[r²SCAN] Au4PtBa7 (Cm, #8): heat of formation = -0.70 eV/atom
[r²SCAN] NiCoFeTa (Pmmm, #47): heat of formation = -0.11 eV/atom
[r2SCAN+rVV10] PbBa3Br8 (I4/mmm, #139): heat of formation = -2.15 eV/atom
[r²SCAN] RhNi3Ca2As4 (P-4m2, #115): heat of formation = -0.75 eV/atom
[r²SCAN] Mo4WTa (Cmmm, #65): heat of formation = -0.10 eV/atom
[r²SCAN] RhMgGe2 (Cmcm, #63): heat of formation = -0.41 eV/atom
[r²SCAN] Sc2Zr2BiSb (I4mm): heat of formation = -0.70 eV/atom
[r²SCAN] GaNi7Sb2As2 (I4/mmm, #139): heat of formation = -0.24 eV/atom
[r²SCAN] KSbTeO6 (P312, #149): heat of formation = -1.50 eV/atom
[r²SCAN] WLa2C3 (Cmce, #64): heat of formation = -0.29 eV/atom
[r2SCAN+rVV10] C6H7ClINO4 (P-1, #2): heat of formation = -0.11 eV/atom
[r²SCAN] IrPd2Te4 (C2/m, #12): heat of formation = -0.27 eV/atom